Within PBEsol, interstitial Ti diffusion in wurtzite BeO (P63mc) (path: the lowest for long-range travel within one plane, charge +2) (remark: the supercell may bias an open shell's anisotropy; not checked against measurements) is found to have a slope of the migration barrier with tensile biaxial strain in the (001) plane of 57 meV/%, a slope of the migration barrier with tensile strain under uniaxial stress along [100] (minimum over orientations) of -21 meV/% and a slope of the migration barrier with tensile strain under uniaxial stress along [100] (maximum over orientations) of 62 meV/%.